MACE-MPA-0 (machine-learned potential) predicts that a cobalt dopant on a copper site (CoCu) in La2AuCu2 in #127 (1/12 substitution) has a ΔE_sub of 0.05 eV. HSE06 hybrid DFT predicts that a selenium dopant on a tellurium site (SeTe) (6-fold site) in K2Te3 in #62 (1/24 substitution) has a ΔE_sub of 0.07 eV. r2SCAN meta-GGA predicts that a gold dopant on a cadmium site (AuCd) (site 3 of 5) in MgCd5S4Te2 in #8 (1/15 substitution) (remark: doubtful) has a ΔE_sub of 1.94 eV. MACE-MPA-0 (machine-learned potential) gives a niobium dopant on a titanium site (NbTi) (site 4 of 4) in Ti8CN4 in #115 (1/16 substitution) a ΔE_sub of 0.57 eV. r2SCAN meta-GGA predicts that a lithium dopant on a zinc site (LiZn) in SrNiCuZn in #160 (1/8 substitution) has a ΔE_sub of 0.92 eV. DFT (PBEsol) gives a silicon dopant on an aluminum site (SiAl) in SrGa2Al in #62 (1/8 substitution) a ΔE_sub of 0.25 eV. optB88-vdW gives a silicon dopant on an aluminum site (SiAl) (site 1 of 2) in Ga4Al3Sb7 in #1 (1/6 substitution) (remark: doubtful: it includes the strain energy of another functional's geometry) a ΔE_sub of 1.46 eV. optB88-vdW gives an arsenic dopant on a germanium site (AsGe) (next to 2 Ir and 2 Ni) in La2Ni3IrGe4 in #35 (1/12 substitution) (remark: doubtful: it includes the strain energy of another functional's geometry) a ΔE_sub of -0.07 eV. SevenNet-0 (machine-learned potential) predicts that an oxygen dopant on a nitrogen site (ON) (site 1 of 3) in HfTi5N5 in #2 (1/15 substitution) has a ΔE_sub of -1.56 eV. HSE06 hybrid DFT gives an indium dopant on a germanium site (InGe) (site 2 of 2) in Zn3Ga2Ge3N8 in #35 (1/6 substitution) a ΔE_sub of 1.97 eV. r2SCAN+D3(BJ)-ATM predicts that a silicon dopant on a sulfur site (SiS) in hexagonal GaS (1/16 substitution) has a ΔE_sub of 3.85 eV. DFT (PBEsol) gives a zirconium dopant on a niobium site (ZrNb) in NbGe2 in #153 (1/9 substitution) a ΔE_sub of -0.60 eV. DFT-LDA gives a cadmium dopant on a copper site (CdCu) in Cu2In2S3Te in #5 (1/8 substitution) (remark: doubtful: it includes the strain energy of another functional's geometry) a ΔE_sub of 0.32 eV. r2SCAN+rVV10 gives a lithium dopant on a silver site (LiAg) (10-fold site) in Ag3Te2 in #3 (1/18 substitution) (remark: doubtful: it includes the strain energy of another functional's geometry) a ΔE_sub of -1.32 eV. PET-OMAD-S (machine-learned potential) gives Ge substituting for In (site 1 of 2) in Pt12PdIn3 in P4/mmm (1 in 6) a ΔE_sub of 0.19 eV. DFT (PBEsol) predicts that an indium dopant on a gold site (In_Au) in A15 V3Au in #223 (1/8 substitution) has a ΔE_sub of 0.67 eV. DFT-LDA predicts that an arsenic dopant on a sulfur site (AsS) (site 4 of 4) in Ta2WMoS8 in #44 (1/16 substitution) (remark: doubtful: it includes the strain energy of another functional's geometry) has a ΔE_sub of 2.24 eV. HSE06 hybrid DFT gives a tungsten dopant on a niobium site (WNb) (site 2 of 2) in alpha-Nb2C in #62 (1/16 substitution) a ΔE_sub of 0.68 eV. r2SCAN meta-GGA gives a silver dopant on a rhodium site (AgRh) (site 1 of 2) in Rh2CoAl4 in #123 (1/8 substitution) a ΔE_sub of 2.80 eV. DFT (PBEsol) gives a magnesium dopant on a tin site (MgSn) in stannite-type Ag2ZnSnS4 (1/4 substitution) a ΔE_sub of -0.56 eV. optB88-vdW gives a lead dopant on a tin site (PbSn) (site 2 of 2) in ordered Sn0.6Ge0.4Se2 in #164 (1/9 substitution) (remark: doubtful: it includes the strain energy of another functional's geometry) a ΔE_sub of 0.91 eV. DFT-LDA gives a zinc dopant on an aluminum site (ZnAl) in Nb6PtAl in #200 (1/4 substitution) (remark: doubtful: it includes the strain energy of another functional's geometry) a ΔE_sub of 0.68 eV. r2SCAN+D3(BJ) predicts that Sb substituting for Nb in 2H-NbS2 in P63/mmc (1 in 8) has a ΔE_sub of 4.54 eV. rVV10 gives a molybdenum dopant on a hafnium site (MoHf) in HfRhNiZn in #119 (1/8 substitution) (remark: doubtful: it includes the strain energy of another functional's geometry) a ΔE_sub of 2.02 eV. PET-OMAD-S (machine-learned potential) gives a carbon dopant on a boron site (CB) (site 2 of 2) in TaNb2AlB8 in #191 (1/32 substitution) a ΔE_sub of 1.67 eV. r2SCAN+rVV10 predicts that a magnesium dopant on a sodium site (MgNa) (5-fold site) in Na2MnP2O7 in #2 (1/8 substitution) (remark: doubtful: it includes the strain energy of another functional's geometry) has a ΔE_sub of 1.31 eV. r2SCAN meta-GGA gives a cadmium dopant on a lithium site (CdLi) in LiIO3 in #143 (1/6 substitution) a ΔE_sub of 4.07 eV. r2SCAN+SOC gives a tin dopant on a germanium site (SnGe) (next to 3 Cu and 6 Sc) in ScCuGe in #157 (1/9 substitution) (remark: doubtful: it includes the strain energy of another functional's geometry) a ΔE_sub of 0.95 eV. r2SCAN+rVV10 gives Te substituting for Br (2-fold site) in Rb2NaScBr6 in I4/m (1 in 30) a ΔE_sub of 3.33 eV. r2SCAN meta-GGA gives a tin dopant on a gallium site (SnGa) in Mn2ZnGa in #123 (1/8 substitution) a ΔE_sub of 0.69 eV. SevenNet-0 (machine-learned potential) predicts that a tantalum dopant on a vanadium site (Ta_V) in HfTiV2Ge2 in #107 (1/10 substitution) has a ΔE_sub of 0.18 eV. r2SCAN+D3(BJ) predicts that an indium dopant on a magnesium site (InMg) (site 4 of 4) in ordered MgSe0.5Te0.5 in #8 (1/16 substitution) (remark: doubtful: it includes the strain energy of another functional's geometry) has a ΔE_sub of 2.42 eV.